{"formula": "monoclinic SrO2", "sg": "No. 5", "xc": "r2SCAN", "density ρ [g/cm^3]": 4.35, "atomisation energy per atom [eV atom⁻¹]": 4.35, "experiment": "SrO2 (I4/mmm): density = 4.78 g/cm³"}
{"formula": "YFe2RuB2", "sg": "R-3m", "xc": "r2SCAN", "density ρ [g/cm^3]": 7.37, "E_compound − E_competing phases [meV/atom]": 88, "atomisation energy per atom [eV atom⁻¹]": 5.70, "total density of states (TDOS) at E_F [per eV per atom]": 0.42}